| crystal | case | method | remark | ΔE on doping, lowest split VBM level (majority spin) [eV] | majority-spin VB edge spectral weight in the lowest split component [%] | doping-induced shift of the second-lowest level of the split valence band edge (majority spin) [eV] | spectral weight of the 2nd-lowest sublevel of the split VB edge for majority spin [%] |
|---|---|---|---|---|---|---|---|
| Ce-doped MgZnO₂ (Pmc2₁) with 3.12% of the Zn sites replaced by Ce (6.6×10²⁰ cm⁻³) | ordered alloy, periodic array of neutral dopants, at the undoped r2SCAN lattice, no spin-orbit coupling | r2SCAN meta-GGA | not checked against measurements; its carriers are neither clearly free nor bound | -0.079 | 35 | 0.024 | 57 |